Computed values

Calculations on Pb_Ir in B2 IrAl (space group Pm-3m, cubic) (substitution level 1/16) with r2SCAN yield a near-Fermi-level density of states (DOS, window half-width ≈ 0.4 eV) of 0.325 states/eV per atom.

With r2SCAN, we obtain for delta-WN (space group P-6m2) a near-Fermi-level density of states (DOS, window half-width ≈ 0.4 eV) of 0.504 states/eV per atom.

Calculations on Cd substituting for In in Sc3In2Al (space group P4/mmm) (1 in 8) with LAK yield a near-Fermi-level density of states (DOS, window half-width ≈ 0.4 eV) of 0.705 states/eV per atom.

Calculations on B_C (next to 4 Ge) in C3 Ge6 Si5 (space group Cm, monoclinic) (substitution level 1/6) with BEEF-vdW yield a near-Fermi-level density of states (DOS, window half-width ≈ 0.4 eV) of 0.098 states/eV per atom.